[HSE06] InNaSe2 in P-3m1: calculated E_gap = 1.9 eV